Simulation summary

r²SCAN gives the Al6CuNi2Rh3 (001) surface in C2/m, no. 12 (slab thickness = 6.2 Å) an average nearest-neighbor distance ⟨dNN⟩ of 2.499 Å, a film thickness t from the outermost nuclear positions of 4.411 Å and a shortest interatomic distance of 2.440 Å. HSEsol gives a Hf dopant on a Ti site in WTa6Ti in Pm-3, no. 200 (substituted fraction x = 1/4) a N(E) within ~0.4 eV of EF of 0.642 states/eV per atom.